* clean RuAl(110) slab, surface Ru atom (bonded to 6 Al and 4 Ru, and to O of the adsorbate; level with the adsorbate-free surface's top heavy atom) beside reacted Si(OEt)4 (split into C6H15O3Si (on Al and Ru) and C2H5O (on Al and Ru)), adsorbed at an areal density of 1.00/nm²: r2SCAN ΔSCF on r2SCAN+rVV10 geometries (remark: its lab check passed, but had no case like this; other products may be lower) core-level Ru 3d5/2 binding-energy shift (relative to the substrate's own line) 0.08 eV, initial-state part of the Ru 3d5/2 shift (relative to the substrate's own line) 0.16 eV, final-state (screening) part of the Ru 3d5/2 shift (relative to the substrate's own line) -0.08 eV